{"compound": "cubic perovskite FeSrO3", "system": "neutral V_{O}, O-rich growth conditions", "method": "r2SCAN+U", "formation energy [eV]": 0.79}
{"compound": "tetragonal MgAg2SiTe4", "space_group": "I-42m", "system": "neutral V_{Ag}, Ag-rich growth conditions", "method": "r2SCAN+rVV10", "formation energy [eV]": 0.30}
{"compound": "cubic ZnAg2Mg", "space_group": "Fm-3m", "system": "neutral V_{Ag}, Ag-rich growth conditions", "method": "r2SCAN+rVV10", "formation energy [eV]": 0.24}
{"compound": "orthorhombic Cd2BaO3", "space_group": "Pmmn", "system": "neutral V_{Cd}, Cd-rich growth conditions", "method": "r²SCAN", "formation energy [eV]": 3.95}
{"compound": "rhombohedral GeSb2S4", "space_group": "R-3m", "system": "neutral V_{S}, S-rich growth conditions", "method": "HSE06+D3", "formation energy [eV]": 1.30}
{"compound": "monoclinic CdMg2Te3", "space_group": "Cc", "system": "neutral V_{Mg}, Mg-rich growth conditions", "method": "r²SCAN", "formation energy [eV]": 4.25}
{"compound": "Ag2InGaSe4", "space_group": "I-4", "system": "neutral Ag vacancy, Ag-rich", "method": "r2SCAN+rVV10", "formation energy [eV]": 0.59}
{"compound": "monoclinic Cu2GeTe2Se", "space_group": "Cc", "system": "neutral V_{Se}, Se-rich growth conditions", "method": "r²SCAN", "formation energy [eV]": 1.53}
{"compound": "orthorhombic IrBa2O5", "space_group": "Pnma", "system": "neutral V_{O}, O-rich growth conditions", "method": "r²SCAN", "formation energy [eV]": 2.42}
{"compound": "H-type La2Si2O7", "space_group": "P-1", "system": "neutral O vacancy, O-rich", "method": "r²SCAN", "formation energy [eV]": 5.73}
{"compound": "monoclinic SnCdCu2TeSe3", "space_group": "Cm", "system": "neutral V_{Cu}, Cu-rich growth conditions", "method": "r2SCAN+rVV10", "formation energy [eV]": 0.37}
{"compound": "tetragonal ZnCdTe2", "space_group": "I-42d", "system": "neutral V_{Cd}, Cd-rich growth conditions", "method": "r2SCAN+rVV10", "formation energy [eV]": 2.66}
{"compound": "tetragonal ZnCuAgGeTe4", "space_group": "I-4", "system": "neutral V_{Ag}, Ag-rich growth conditions", "method": "r2SCAN+rVV10", "formation energy [eV]": 0.28}
{"compound": "cubic RhNiHf4", "space_group": "F-43m", "system": "neutral V_{Hf}, Hf-rich growth conditions", "method": "r²SCAN", "formation energy [eV]": 2.11}
{"compound": "tetragonal In3Hg2Ag3Te8", "space_group": "P-4", "system": "neutral V_{Hg}, Hg-rich growth conditions", "method": "r2SCAN+rVV10", "formation energy [eV]": 0.96}
{"compound": "triclinic TaTi9Ca9NaSi10O50", "space_group": "P1", "system": "neutral V_{O}, O-rich growth conditions", "method": "r2SCAN+U", "formation energy [eV]": 5.82}
{"compound": "tetragonal Ba3GeO5", "space_group": "I4/mcm", "system": "neutral V_{O}, O-rich growth conditions", "method": "r²SCAN", "formation energy [eV]": 4.19}
{"compound": "tetragonal MnCu4Se4", "space_group": "I-42m", "system": "neutral V_{Se}, Se-rich growth conditions", "method": "r2SCAN+rVV10", "formation energy [eV]": 2.35}
{"compound": "monoclinic NiCa2TeO6", "space_group": "P21/c", "system": "neutral V_{O}, O-rich growth conditions", "method": "r²SCAN", "formation energy [eV]": 3.54}
{"compound": "orthorhombic La2Sr2O5", "space_group": "Cmcm", "system": "neutral V_{O}, O-rich growth conditions", "method": "r²SCAN", "formation energy [eV]": 6.80}
{"compound": "orthorhombic Ag3NaO2", "space_group": "Ibam", "system": "neutral V_{O}, O-rich growth conditions", "method": "r²SCAN", "formation energy [eV]": 2.07}
{"compound": "Ag2CdSnTe3S", "space_group": "Cm", "system": "neutral S vacancy, S-rich", "method": "r2SCAN+rVV10", "formation energy [eV]": 1.74}
{"compound": "orthorhombic Sn4Ba4O11", "space_group": "Amm2", "system": "neutral V_{O}, O-rich growth conditions", "method": "r²SCAN", "formation energy [eV]": 3.11}
{"compound": "cubic Ti3HfC4", "space_group": "Pm-3m", "system": "neutral V_{C}, C-rich growth conditions", "method": "r²SCAN", "formation energy [eV]": 0.44}